Computed values

At the r2SCAN+rVV10 level, NiCo5Se12 [C2/m] shows a shortest Co–Se bond length of 2.35 Å and a shortest Ni–Se bond length of 2.37 Å. At the r2SCAN+rVV10 level, La₄Sb₂AsN₂ [C2/m, #12] shows an average Bader charge of La of 1.72 e, an average Bader charge of Sb of -0.95 e, an average Bader charge of As of -1.66 e and an average Bader charge of N of -1.65 e. At the r2SCAN+rVV10 level, Rb2TaNiSe4 [Fddd] shows an average Bader volume of Rb of 28.9 Å³, an average Bader volume of Ni of 14.5 Å³, an average Bader volume of Ta of 16.1 Å³ and an average Bader volume of Se of 37.5 Å³. According to r2SCAN+U, TlUF₆ (thallium uranium fluoride) [Fm3̄m, #225] has a calculated smallest direct band-gap energy E_g,dir of 3.04 eV and a calculated E_gap with SO coupling of 2.62 eV. At the r2SCAN level, V5Si3 [I4/mcm] shows a DOS at E_F of 0.58 per eV per atom. At the r2SCAN level, Pd5Bi2 [Cccm] shows a calculated electronic band gap of 0.0 eV. According to r2SCAN, intermetallic Ca₅Pt [C2/m, #12] has a total magnetic moment per atom of 0.0 Bohr magnetons per atom. At the r2SCAN+rVV10 level, Cs₅Tc₂N₆ (cesium technetium nitride) [C2/c, #15] shows a ΔE_hull of 12 meV/atom, a cohesive energy of the solid of 3.93 eV atom⁻¹ and a theoretical density of 4.76 g/cm³.